transition-state theory on r2SCAN+rVV10 predicts that the reaction O-H* + MoCl5 → O-MoCl4* + HCl at a full inhibitor layer of acetic acid (bound by AcOH + OH* → C2H3O2* + H2O; 6.7 per nm²), less one molecule per cell, on amorphous HfO2 surface with an OH density of 6.7 nm⁻² (surface cell area 1.19 nm², p = 10 Pa) (remark: not checked against measurements; a surface atom is drawn up, over an unknown barrier; from a constrained structure, not a true saddle; one patch of a glass that a learned potential made; other bonds change too; with estimated vibrations) has a log10(net TOF / s⁻¹) at 250 °C, without competing reactions of -16.3, a log10(net TOF / s⁻¹) at 400 °C, without competing reactions of -13.1 and a log10(net TOF / s⁻¹) at 550 °C, without competing reactions of -11.0.
transition-state theory on rev-vdW-DF2//r2SCAN+rVV10 gives the reaction iPrOH → C3H7O* + H* (by C-H scission, on the surface's metal atoms; iPrOH = isopropanol) on TiN(100) (clean surface) (surface cell area 1.16 nm², p = 10 Pa) (remark: this method missed its lab check on sticking probabilities; assumes that the H is carried off; its electronic state is in doubt; with estimated vibrations) a log10(net TOF / s⁻¹) at 150 °C, without competing reactions of -11.0, a log10(net TOF / s⁻¹) at 250 °C, without competing reactions of -8.8, a log10(net TOF / s⁻¹) at 350 °C, without competing reactions of -7.4 and a log10(net TOF / s⁻¹) at 450 °C, without competing reactions of -6.3.